crystal	symmetry	case	theory	remark	result	measured
Mg4Hf4CuAg3Zn4	P-43m	-	GGA-PBEsol	-	ΔEf -0.14 eV/atom	-
orthorhombic Ni6TaV2Zn3	Cmmm	-	GGA-PBEsol	-	speed of sound (longitudinal, polycrystalline) 5.678 km/s; transverse sound velocity vt of the polycrystalline aggregate 3.000 km/s; Debye temperature ΘD from the average sound velocity 437.8 K	-
(110)-oriented tetragonal CoV8 surface	I4/mmm	6.2 Å film	r2SCAN+rVV10	-	vacuum work function 5.01 eV	-
tetragonal Ga2ZnZr	P4/mmm	-	optB88-vdW	-	mean density of states in a window of roughly ±0.4 eV centred on EF 0.262 states/eV per atom	-
monoclinic ordered In0.25Ga0.125Al0.625N	Cm	neutral gallium-on-indium antisite defect (GaIn) (site 1 of 2), 32-atom cell, from the pure elements	r2SCAN+rVV10	-	energy of formation -1.44 eV	-
(100)-oriented tetragonal AlGeTa4 surface	I422	12.5 Å film	r²SCAN	-	specific surface energy 2.83 J/m²	-
InAl3P2As2	P-4m2	neutral Al vacancy (next to 4 P), 32-atom cell, from the pure elements	GGA-PBEsol	-	energy of formation 4.67 eV	-
monoclinic LiMgN3SiSr	C2/m	-	r²SCAN	-	hole effective mass (harmonic mean over directions) 1.920 m_0	-
trigonal As5Ga6Sb	P3m1	neutral arsenic vacancy defect (VAs) (site 5 of 5), 36-atom cell, from the pure elements	GGA-PBEsol	doubtful	energy of formation 2.76 eV	-
(110)-oriented cubic GeMg2 surface	-	11.2 Å film	HSE	-	computed bandgap 0.59 eV	bulk GeMg2 (Fm-3m): band gap 0.57 eV (0 K, indirect)
orthorhombic Ir2La5Sb	Fmmm	-	GGA-PBEsol	-	mean density of states in a window of roughly ±0.4 eV centred on EF 0.918 states/eV per atom	-
SiS	Cmc21	sheet, 1 layer	r2SCAN+D3(BJ)	-	energy of cleavage 0.25 J/m²	-